Simulation summary

formula  system  method  remark  result
beta-Si3N4  Ti_Si center, ground-state configuration in each charge state  HSE  not checked against measurements  transition level above valence band (-1/-2) 5.40 eV; pressure coefficient of the transition level's height above the valence band (-1/-2) 12 meV/GPa; pressure coefficient of the transition level's depth below the conduction band (-1/-2) 2 meV/GPa
interstitial Ru solute atom in hydrogenated amorphous silicon carbonitride SiCN:H (21% H)  cell average, taking the minimum-energy configuration from each cell  DD-PBE0 on r²SCAN geometries  not checked against measurements; the glass is a bond-switching model; the guest binds to a flaw of the glass in some cells; an electronic state is unsure; charge or spin leaves the guest in some cells; inside a band  transition level above valence band (+4/+3) -0.62 eV